When As replacing Te (4-fold site) in triclinic Cd3Hg3Se2Te4 (P1) (1 in 8) is calculated with r2SCAN-L (remark: doubtful: it includes the strain energy of another functional's geometry), the ΔE_sub is 1.20 eV.

When MgCd2Cl6 (C2/m) is calculated with r2SCAN+D3(BJ), the volume per atom is 24.0 Å3/atom.

We ran DFT (PBEsol) on tetragonal Co4Pt3Pd2Ni(110) (P4/mmm) (3.8 Å film) and found that its magnetization M is 1.09 μB per atom.

When orthorhombic Fe5Ga(100) (Cmmm) (7.8 Å film) is calculated with HSE12, the N(E) within ~0.2 eV of EF is 0.219 states/eV per atom, the DOS spin polarization near EF is -1.26 % and the largest local spin magnetic moment μ_spin is 3.352 μB.

When Zn replacing In (site 3 of 3) in monoclinic ordered In0.75Ga0.25Se (Cm) (1 in 12) is calculated with vdW-DF3-opt2 (remark: doubtful: it includes the strain energy of another functional's geometry), the ΔE_sub is 0.41 eV.

When rhombohedral Ir4Ni (R-3m) is calculated with r2SCAN+rVV10, the computed energy gap is 0.00 eV.

When tetragonal BaRhIrSn2 (I-4m2) is calculated with DFT (PBEsol), the N(E) within ~0.4 eV of EF is 0.467 states/eV per atom.

We ran PBEsol+D3(BJ) on orthorhombic ordered Mg0.5Zn0.5Te (Pna21) and found that its volume per atom is 30.2 Å3/atom.

We ran DFT (PBEsol) on Zn substituting for Ga (site 2 of 5) in In2Ga5P4As3 (Cm) (1 in 10) and found that its ΔE_sub is 0.71 eV.

We ran r2SCAN meta-GGA on monoclinic Sr2Ag(001) (C2/m) (15.0 Å film) and found that its surface formation energy is 0.49 J m⁻².

When a 2D slab of monoclinic ZrTi2Sn2S10 (C2/m) (2 layers) is calculated with DFT-LDA, the ionisation energy is 6.55 eV.

We ran r2SCAN meta-GGA on neutral antisite Pd on the Sc sublattice in tetragonal ScPd2Ni (P4/mmm) (32-atom cell) and found that its N(E) within ~0.4 eV of EF is 0.731 states/eV per atom, its DOS spin polarization near EF is -44.73 % and its largest local spin magnetic moment μ_spin is 0.541 μB.

We ran DFT-LDA on S substituting for P (site 2 of 4) in a sheet of SiP2 (1 in 32) (remark: doubtful) and found that its work function Φ is 4.33 eV.

When tetragonal ZrIr2In(100) (I4/mmm) (4.3 Å film) is calculated with HSE12s+SOC, the work function Φ is 4.00 eV.

We ran r2SCAN meta-GGA on a film with its surfaces parallel to the (11-20) planes of SrAl (about 9 Å thick, with Sn for the outermost Al) and found that its work function Φ is 3.29 eV.

When trigonal Fe3Co2Pt(10-10) (P-3m1) (10.5 Å film) is calculated with DFT (PBEsol), the average nearest-neighbor distance is 2.372 Å, the film thickness (nucleus to nucleus) is 9.008 Å and the shortest interatomic distance d_min is 2.244 Å.

When lacunar spinel V4GaSe8 (F-43m) is calculated with DFT (PBEsol), the N(E) within ~0.4 eV of EF is 0.443 states/eV per atom, the DOS spin polarization near EF is -2.69 % and the largest local spin magnetic moment μ_spin is 1.194 μB.

When monoclinic La5Ir2Zn5 (C2/m) is calculated with HSE06 hybrid DFT, the computed energy gap is 0.00 eV.

When tetragonal Nb2MoGe2 (P4/mbm) is calculated with DFT (PBEsol), the elastic stiffness c33 is 274.1 GPa, the elastic stiffness c44 is 135.0 GPa, the ω_max(Γ) of the simulation cell is 303.3 cm⁻¹, the νH is 0.279, the longitudinal sound velocity vl (polycrystalline) is 6.190 km/s and the shear sound speed (polycrystalline) is 3.425 km/s.

When tetragonal Cu3SiTe4 (I-42m) is calculated with r2SCAN meta-GGA, the a-axis length is 5.883 Å and the c lattice constant is 11.85 Å.

We ran PET-OMAD-S (machine-learned potential) on tetragonal Mg2CdN2 (I4/mmm) and found that its volume per atom is 12.8 Å3/atom.

When a (001) slab of monoclinic Tl2CO3 (dithallium carbonate) (C2/m) (6.4 Å film) is calculated with DFT (PBEsol), the surface formation energy is 0.11 J m⁻².

When half-Heusler HoPdBi is calculated with BEEF-vdW, the ΔEf is -0.81 eV per atom.

We ran HSE06 hybrid DFT on monoclinic Hf2TiPd4As4 (Pm) and found that its computed E_gap (HOMO-LUMO) is 0.000 eV.